{"compound": "an extra K atom in amorphous TiSi2O6", "system": "Fermi level at mid-gap", "method": "DD-PBE0 on r2SCAN geometries", "remark": "not checked against measurements; a learned potential made the glass", "most stable charge state [e]": 1}
{"compound": "O at the Σ3 (111) symmetric tilt boundary about [11̄0] in bcc W", "system": "interstitial, 5.75 solute atoms/nm²", "method": "r2SCAN + Landauer transport", "remark": "this method missed its lab check on pure metals' clean boundaries; the functionals differ widely on the added resistance; may not be converged", "ΔRA relative to the clean boundary [fΩ m²]": -0.13, "resistance-area product [fΩ m²]": 1.34, "mean reflection coefficient for electrons [%]": 53.1, "area-normalized Landauer conductance [×10¹⁵ S/m²]": 0.3963}
{"compound": "amorphous SiO₂ with 4.1 OH per 100 Å² of surface", "system": "reaction [C2H3O2]* + HfCp(NMe2)3 → NMe2* + [C2H3O2]Hf(C5H5)(NMe2)2 (HfCp(NMe2)3 = (cyclopentadienyl)tris(dimethylamido)hafnium) at a full inhibitor layer of acetic acid (bound by AcOH + OH* → C2H3O2* + H2O; 3.4 per nm²), in-plane cell area 1.45 nm², pressure of the gas 10 Pa", "method": "transition-state theory on optB88-vdW//r2SCAN+rVV10", "remark": "not checked against measurements; an unconfirmed saddle; one patch of a glass that a learned potential made; the slab has a lower form; with estimated vibrations", "common logarithm of the forward reaction rate coefficient (per second, from the adsorbed state) at 250 °C": 0.7}
{"compound": "alpha-aluminum oxide", "system": "iron interstitial, charge +1, spin 3/2, about Ci symmetry, nucleus: Al with 6 O at 1.84 to 1.98 Å, 3.68 Å from the atom with the most spin, mean of 2 alike", "method": "r2SCAN on HSE06 geometries", "remark": "the isotropic part lacks core polarization", "isotropic hyperfine parameter a for ²⁷Al [MHz]": 3.13, "axial part b of the aluminum-27 hyperfine interaction (A∥ = A_iso + 2b) [MHz]": 0.53}
{"compound": "clean, fully strained Ge₀.₈₇₅Sn₀.₁₂₅(001)-2×1, lattice-matched in plane to Ge (strain −1.9%)", "system": "reaction SiH4(g) → SiH3* + H* (dissociative adsorption) at the two atoms of one dimer (bare Ge and bare Ge), surface cell area 2.56 nm²", "method": "transition-state theory on HSE06-D3(BJ)//r2SCAN+rVV10", "remark": "r2SCAN+rVV10 missed its lab check on barriers; one random arrangement of the alloy", "log10 of the reaction rate per free site in s⁻¹ from the gas at 1 Torr and 300 °C": 0.9, "log10 of the reaction rate per free site in s⁻¹ from the gas at 1 Torr and 400 °C": 1.2, "log10 of the reaction rate per free site in s⁻¹ from the gas at 1 Torr and 500 °C": 1.5, "log10 k (s⁻¹) for barrier crossing from the adsorbed state, 300 °C": 6.5, "log10 k (s⁻¹) for barrier crossing from the adsorbed state, 400 °C": 7.3, "log10 k (s⁻¹) for barrier crossing from the adsorbed state, 500 °C": 7.9}
{"compound": "Si(nPr)Cl3 adsorbed on bare Mo(110)", "system": "associative (non-dissociative) adsorption at 0.89 nm⁻²", "method": "r2SCAN+rVV10", "remark": "at best metastable, as a reacted form is lower in r2SCAN+rVV10", "surface deformation energy [eV]": 0.07, "adsorbate contribution to the deformation energy [eV]": 0.05, "interaction energy of adsorbate and substrate frozen in their adsorbed geometries [eV]": -1.12, "nonlocal correlation contribution to the adsorption energy (dispersion) [eV]": -0.63}
{"compound": "4H-SiC (P63mc) with Sn on 2.08% of the Si sites (1.0×10²¹ cm⁻³)", "system": "periodic array of neutral dopants, site beside 4 C (hexagonal), at the undoped r2SCAN lattice, site symmetry 3m, no spin-orbit coupling", "method": "LAK on r2SCAN geometries", "remark": "not checked against measurements; another form is close in energy, and other methods may prefer it", "free carriers per dopant in the host bands": 0.00}
{"compound": "4H-silicon carbide", "system": "defect pair of an oxygen interstitial and boron replacing carbon, 4H polytype, charge 0, spin 1/2, on the hexagonal site of C, about Cs symmetry, nucleus: Si with 4 C at 1.88 to 1.89 Å, 4.66 Å from the atom with the most spin", "method": "HSE", "remark": "this charge is never the stable one; the isotropic part lacks core polarization", "weakest principal silicon-29 hyperfine coupling [MHz]": -29.3, "middle principal silicon-29 HFC value by magnitude [MHz]": -30.2, "²⁹Si HF tensor principal value A_ii (largest in magnitude) [MHz]": -44.2}
{"compound": "Cu native-oxide surrogate, Cu₂O(100) with 5.6 bridging OH per square nanometer", "system": "reaction [C5H7O2]* + HfCl4 → Cl* + [C5H7O2]HfCl3* at a full inhibitor layer of acetylacetone (enol) (bound by Hacac + OH* → C5H7O2* + H2O; 2.8 per nm²), 1.43 nm² surface unit cell", "method": "rev-vdW-DF2//r2SCAN+rVV10", "remark": "not checked against measurements; a product has no bond to the surface, and might desorb; other bonds change too", "reaction energy to the adsorbed products, relative to the separated reactants [eV]": -0.99}
{"compound": "silicon (100)-(2×1) whose dimers each hold one OH and one hydrogen, with all OH on the same side of the row", "system": "etch step (*Si)2(*SiH)Si(OH) + HF(g) + H2O(g) → (*Si)2(*SiH)SiF + H2O(g) + H2O(g) (HF replacing OH, with H2O as the proton's relay), surface unit cell of 1.18 nm²", "method": "r2SCAN+rVV10", "remark": "not checked against measurements", "co-adsorption energy of both molecules before reaction (negative if bound) [eV]": -1.49, "reaction energy from the separated reactants to the separated products [eV]": -0.35, "E(adsorbed products) − E(separated reactants) [eV]": -1.19, "desorption energy of the two gaseous products together [eV]": 0.84}
{"compound": "HfZrO₄ (HZO)", "space_group": "Pc, no. 7", "system": "native oxygen interstitial, polar orthorhombic phase, Hf and Zr in alternate (001) planes, charge +1, spin 1/2, about C1 symmetry, nucleus: O with 1 O at 1.31 Å, 1 Hf at 2.14 Å and 1 Zr at 2.21 Å, part of the defect and with the most spin", "method": "HSE", "remark": "this charge is never the stable one; the sign means little, as η is near 1", "¹⁷O quadrupolar coupling constant C_Q [MHz]": -12.8, "EFG asymmetry parameter η": 0.98}
{"compound": "gaseous PH2(SMe)⁺", "system": "doublet, cation of: (methanethiolato)phosphine", "method": "ωB97X-D3(BJ)", "phosphorus–hydrogen distance (centre to ligand) [angstrom]": 1.409, "R_P–S [angstrom]": 2.019, "bond angle ∠(H–P–H) [degrees]": 106, "smallest H–P–S bond angle [degrees]": 103, "largest ∠H–P–S [degrees]": 107}
{"compound": "3C-SiC (space group F-43m) with 0.926% of the Si atoms replaced by Bi (4.5×10²⁰ cm⁻³)", "system": "periodic dopants in charge state q = 0, undoped lattice parameters from r2SCAN, w/o SOC", "method": "LAK on r2SCAN geometries", "remark": "the same calculation in HSE06 missed its lab check", "theoretical band gap change of the undoped host at the same electron concentration in a jellium background [eV]": -0.015, "m*_e,opt of the undoped host at matched carrier density with jellium compensation [m_0]": 0.336, "unscreened plasma frequency of the undoped host with the same number of electrons in a jellium background [eV]": 1.36}
{"compound": "gas-phase ion-pair formation e⁻ + HfCp(NMe2) → HfCp⁺ + NMe2⁻ + e⁻", "method": "PBE0-D3(BJ)//ωB97X-D3(BJ)", "remark": "not checked against measurements; a ground state's spin is unsure", "thermochemical threshold E_th(0 K) [eV]": 9.28}
{"compound": "amorphous indium gallium zinc oxide with an atomic ratio of In:Ga:Zn = 1:1:4", "system": "O atom (of those within 4 Å) whose 1s level changes most at an O vacancy (charge +2)", "method": "HSE06 on r2SCAN geometries", "remark": "such values missed their lab check; a learned potential made the glass; some sites include a lasting rearrangement of the glass", "¹⁷O NMR quadrupolar coupling magnitude abs(C_Q), averaged over 16 sites [MHz]": 3.38, "smallest absolute ¹⁷O NQCC (C_Q) of 16 oxygen sites [MHz]": 1.02, "maximum absolute nuclear quadrupole coupling constant C_Q of oxygen-17 among 16 sites [MHz]": 5.96, "1σ scatter of absolute ¹⁷O C_Q values over 16 sites [MHz]": 1.74, "size of the quadrupole coupling C_Q of ¹⁷O (mean over the 4 sites where it's bonded to 1 In, 1 Ga and 1 Zn) [MHz]": 5.27, "size of the quadrupole coupling C_Q of ¹⁷O (mean over the 3 sites where it's bonded to 4 Zn) [MHz]": 1.29}
{"compound": "[TiBr(OH)₃(H₂O)₂] species in an aqueous medium", "system": "distorted coordination octahedron, total spin 0", "method": "B3LYP-D4/C-PCM with no outer waters", "titanium–bromine bond length [angstrom]": 2.701, "minimum Ti–OH bond distance [angstrom]": 1.812, "longest Ti–OH bond length [angstrom]": 1.848, "r_min(Ti–O_water) [angstrom]": 2.231, "longest Ti–water bond distance [angstrom]": 2.240}